Q: What does r2SCAN on r2SCAN+rVV10 geometries give for a free-standing (111) film of 5 cation layers cut from rhombohedral (R3) HfO2 (indexed on a 5.1 × 5.1 × 5.1 Å cell, with 4 H2O taken up on each face per 44 Å² cell, faces named by its polarization as cut) (remark: not checked against measurements)?
A: The ΔE_bulk of the parent phase relative to the m-phase (P21/c) is 203.7 meV per cation.

Task: estimate the one-shot HSE06 on r2SCAN+rVV10 orbitals and geometries result for an isolated slab with 8 metal-atom layers built from bulk P42/nmc Hf₀.₅Zr₀.₅O₂ in the (112) orientation (hkl for a 3.6 × 3.6 × 5.2 Å cell, Hf/Zr planes alternating, +3 O (peroxide) per face per 37 Å²) (remark: not checked against measurements).
Answer: ΔE_bulk of the parent phase relative to the m-phase (P21/c) 125.9 meV per cation